Simulation summary

[r²SCAN+SOC] TaNbAgS4, neutral silver-on-niobium antisite (AgNb) in a sheet, 28-atom cell (remark: doubtful): work function = 5.53 eV
[EV93] Nb5IrRh4 (1 0 1) (P4/mmm), 8.4 Å film: work function = 3.59 eV
[SCAN+rVV10] RuPdP (1 1 0) (F-43m), 7.8 Å film: work function = 4.80 eV
[HSE06 hybrid DFT] Pd8Al2Sb (1 0 0) (C2/m), 13.2 Å film: work function = 4.47 eV
[r2SCAN meta-GGA] MnCo3Al4 (1 1 0) (P4/mmm), 4.0 Å film (remark: doubtful): work function = 4.57 eV
[DFT (PBEsol)] Hf2GaC (11-20) (R-3m), 9.8 Å film: work function = 3.46 eV
[DFT (PBEsol)] TaNbN (0 1 0) (P21/m), 7.7 Å film: work function = 3.68 eV
[HSE06 hybrid DFT] V2Mo (I4/mmm), (110) surface, 10.6 Å film: work function = 4.84 eV
[r2SCAN meta-GGA] Hf2Co3Si4 (P21/c), (001) surface, 4.8 Å film: work function = 4.64 eV
[vdW-DF3-opt2] Sc5SnBi4 (1 0 0) (I4/m), 9.4 Å film: work function = 4.52 eV
[HSE06 hybrid DFT] RhPt2Sn4 (10-11) (R-3m), 3.6 Å film (remark: doubtful: the k-mesh, or the interpolation on it, may be too coarse): work function = 4.41 eV
[r²SCAN+SOC] IrPdSi2 (0 1 0) (Pmc21), 12.1 Å film (remark: doubtful): work function = 4.32 eV
[HSE12s] YTe2 (1 0 0) (P4/nmm), 11.0 Å film: work function = 5.68 eV
[r2SCAN meta-GGA] PtAu (1 0 0) (Cmmm), 5.6 Å film: work function = 5.09 eV
[r²SCAN+SOC] Y5PdAl4 (P4/mmm), (110) surface, 5.0 Å film: work function = 3.02 eV
[HISS] ScNbSi (1 0 0) (I4/mmm), 5.7 Å film: work function = 3.91 eV
[DFT (PBEsol)] Sc5MnCu4 (1 1 0) (P4/mmm), 9.0 Å film: work function = 3.57 eV
[r2SCAN meta-GGA] NbAu4 (I4/m), (110) surface, 13.5 Å film: work function = 5.12 eV
[HSE06 hybrid DFT] RhCu4Al5, (110) thin film, about 9 Å thick ({310} on the underlying cubic axes), with Co for the outermost Cu (remark: doubtful): work function = 4.13 eV
[r2SCAN meta-GGA] Hf2GaN (R3m), (11-20) surface, 4.8 Å film: work function = 3.58 eV
[DFT (PBEsol)] NbPd (P4/mmm), (101) surface, 13.8 Å film: work function = 4.77 eV
[rMGGAC] IrPTe, (100) thin film, about 10 Å thick (on the ordered crystal's own axes), with Se for the outermost Te: work function = 4.90 eV
[WC] LaZn2As2, (10-11) thin film, about 10 Å thick (on the ordered crystal's own axes), with Li for the outermost Zn: work function = 2.67 eV
[DFT (PBEsol)] Ni4Cu (1 1 0) (I4/m), 7.8 Å film: work function = 4.61 eV